formula & space group & case & functional & remark & result \\
\hline
NbRu2Al & Fm-3m, #225 & point defect V_Nb^{0}, 32-atom host supercell, chemical potentials taken from the elemental phases & DFT (PBEsol) & doubtful: it includes the strain energy of another functional's geometry & defect formation enthalpy ΔHf 4.84 eV \\
bcc gold & - & (110) face, t_film = 4.7 Å & DFT (PBE) & - & average nearest-neighbour interatomic distance 2.861 Å; z_max − z_min of the slab's atomic positions 2.396 Å; shortest interatomic distance 2.861 Å \\